Within r2SCAN+rVV10, a free-standing (011) film of 8 cation layers cut from non-polar orthorhombic (Pbcn) HfO2 (indexed on a 4.9 × 5.7 × 5.2 Å cell, bare) (remark: not checked against measurements; the k-mesh can miss a band edge) is found to have an electron affinity (from the bulk band edge, mean of both faces) of 2.64 eV.